| formula | symmetry | method | energy of mixing from InS and InSe in the R-3m structure [meV/atom] |
|---|---|---|---|
| rhombohedral ordered InSe<sub>0.125</sub>S<sub>0.875</sub> | R3m, rhombohedral | rev-vdW-DF2 | 1.608 |